CaLaTi2O6 [Pc] / r²SCAN+U / electron effective mass m$_{e}$* along the b direction 0.81 m₀ / electron effective mass in a direction tilted 7 degrees from the a axis 1.0 m₀ / electron effective mass along a direction 7° from the reciprocal axis c* 1.9 m₀